Computed values

1. Sc₃ZrPt₂ (Pmc2₁): DFT-r2SCAN ρλ along the worst axis 27.7 ×10⁻¹⁶ Ω m²